1. YAgW2O8 (P2/c, monoclinic), at T = 300 K: r²SCAN lattice thermal conductivity (kL) 1.1 W/m·K, isotopically pure lattice thermal conductivity 1.1 W/m·K, κph with boundary scattering for 100 nm grains 1.1 W/m·K, thermal diffusivity of the lattice 0.46 mm²/s, ρc_v 2.47 MJ/(m³ K), heat-capacity-weighted phonon–phonon linewidth in per cent of frequency 6.5